Calculated properties

With DFT-HSE06, we obtain for a Ga dangling bond backed by two As atoms and one O atom near the Al<sub>2</sub>O<sub>3</sub> interface with the cation-terminated (001) face of In<sub>0.5</sub>Ga<sub>0.5</sub>As (0.5 Å into the In0.5Ga0.5As from interface 1, the upper cation-terminated (001) face of In0.5Ga0.5As against Al2O3, total charge 0, reaction: among the atoms of Ga-H + HCl, a step that breaks Cl-H and forms In-Cl, Al-O and H-H) (remark: one path at one site in one model; the H2 is bound to the site; an end point may not be fully relaxed; the products have a lower arrangement; not checked against measurements) a relative energy of the final state (zero = neutral passivated site alone + HCl gas) of 0.26 eV.
With DFT-r2SCAN, we obtain for near-interface Si dangling bond (back bonds: 2 Si, 1 O) in HfSiO<sub>4</sub> on Si(001) (0.7 Å into the Si from interface 1, the upper (001) face of Si against HfSiO4, total charge 0, reaction: Si-H + HCl → Si-Cl + H2) (remark: one path at one site in one model; the products have a lower arrangement; not checked against measurements) a relative energy of the final state (zero = neutral passivated site alone + HCl gas) of 0.19 eV.